1. Zn3MgSe2Te2 (space group #156), antimony-for-zinc substitution (next to 1 Se and 3 Te), sublattice concentration 1/12: optB86b-vdW (remark: doubtful: it includes the strain energy of another functional's geometry) substitution energy 2.38 eV
2. Al3ZnTi2(10-10) (space group #194), d_slab = 8.9 Å: DFT-r2SCAN mean distance to the nearest neighbour 2.621 Å, distance between the film's outermost nuclei 7.880 Å, shortest distance between two atoms 2.401 Å
3. Ir2YP2(100) (space group #129), d_slab = 8.2 Å: DFT-r2SCAN work function 4.23 eV
4. rhombohedral LaGaO3 (space group R-3c): SOGGA11 calculated widest gap near the Fermi level 4.120 eV, calculated gap between filled and empty levels 4.120 eV [lab value: LaGaO3 (orthorhombic perovskite, Pnma): band gap = 4.4 eV]
5. Zn3Cd2STe4(11-20) (space group #160), d_slab = 4.3 Å: DFT-PBEsol ionization potential 5.55 eV
6. CoWGe (space group #189): MACE-MPA-0 (machine-learned potential) elastic constant C44 115.9 GPa, Poisson's ratio (Hill average) 0.350, longitudinal speed of sound in a polycrystal 5.023 km/s, transverse speed of sound in a polycrystal 2.412 km/s, elastic Debye temperature 340.7 K
7. NbHf3CN2 (space group #44), neutral carbon vacancy, 35-atom simulation cell: r2SCAN-L density of states within about 0.4 eV of the Fermi level 0.452 states/eV per atom
8. HfTiSe3Te (space group P21/m), neutral Cu interstitial, 24-atom cell: rVV10 density of states within about 0.4 eV of the Fermi level 0.474 states/eV per atom
9. Ru2Co5Ni3 (space group P3m1), Fe substituting for Co (next to 9 Co and 3 Ru), 20% Fe: vdW-DF2 (remark: doubtful) net spin moment of the cell 8.699 μB
10. HfSb (space group P213): PET-OMat-S (machine-learned potential) volume 22.3 Å³ per atom
11. Al8Mn4ScHf (space group #123): MACE-MPA-0 (machine-learned potential) energy of formation -0.33 eV per atom
12. AuCoRh2La6 (space group #146), iridium-for-rhodium substitution (next to 1 Au and 6 La), sublattice concentration 1/8: DFT-PBEsol substitution energy -0.06 eV
13. ilmenite-type ZnSiO3, sodium-for-zinc substitution, sublattice concentration 1/8: AM05 (remark: doubtful: it includes the strain energy of another functional's geometry) substitution energy 1.51 eV
14. Cu3Ni13 (space group #38), lithium-for-nickel substitution (site 2 of 7), sublattice concentration 1/26: DFT-PBEsol substitution energy 0.11 eV
15. HfK2H4F2 (space group #38): rSCAN (remark: doubtful: it includes the strain energy of another functional's geometry) energy of formation -1.52 eV per atom
16. In4ScY3, film with its surfaces parallel to the (110) planes, around 10 angstroms thick, outermost indium swapped out for gallium: DFT-HSE06 work function 3.48 eV